First-principles data

[r2SCAN on HSE06 geometries] hexagonal lanthanum sesquioxide (space group P3̄m1), vacancy on the La sublattice (V_La), charge 0, spin 1/2, about C1 symmetry, nucleus: La with 8 O at 2.32 to 2.91 Å, 2.84 Å from the atom with the most spin (remark: a lower, rearranged state exists; the state is in doubt; the isotropic part lacks core polarization): isotropic ¹³⁹La hyperfine coupling a = -14.7 MHz, axial ¹³⁹La hyperfine coupling b (A∥ = a + 2b) = -1.96 MHz
[DD-PBE0 on HSE06 geometries] HfZrO₄ (hafnium zirconate) (space group Pc), Zr-site La (La_Zr), polar orthorhombic phase, Hf and Zr in alternate (001) planes, charge 0, spin 1/2, about C1 symmetry, nucleus: La with 8 O at 2.30 to 2.94 Å, part of the defect, 2.32 Å from the atom with the most spin (remark: a lower, rearranged state exists; the isotropic part lacks core polarization): isotropic ¹³⁹La hyperfine coupling a = 115 MHz, axial ¹³⁹La hyperfine coupling b (A∥ = a + 2b) = 49.4 MHz
[DD-PBE0 on HSE06 geometries] m-hafnium(IV) oxide, vacancy-La pair (V_O–La_Hf), charge -2, spin 1/2, on the O site with 3 Hf at a mean 2.08 Å, about C1 symmetry, nucleus: La with 7 O at 2.25 to 3.15 Å, part of the defect, 3.49 Å from the atom with the most spin (remark: hardly checked against measurements for such a metal; the isotropic part lacks core polarization): isotropic ¹³⁹La hyperfine coupling a = -27.8 MHz, axial ¹³⁹La hyperfine coupling b (A∥ = a + 2b) = 6.03 MHz